Calculated properties

a mean-field microkinetic model on rev-vdW-DF2 (worse than guessing on published processes) gives three-reactant thermal ALD of molybdenum on the Mo(110) facet, with a MoOCl₄ dose, then a CH₃CH₂I dose, then a H₂ dose (doses: 10 Pa for 2 s then 100 Pa for 10 s then 100 Pa for 10 s, with 5 s purges) (remark: this model missed its lab check; saturation is unsure, as dense layers rebuild the surface; no growth of Mo, with solid MoCl2 favoured; that may be false, as this functional puts deposition too far uphill; not yet steady) a net Mo GPC at 100 °C of 0.00 atoms/nm².